Calculated properties

With HSE06, we obtain for the (100) surface plane of Fe$_2$Pt$_3$ (space group Fdd2) (9.2 Å film) a calculated band gap of 0.00 eV.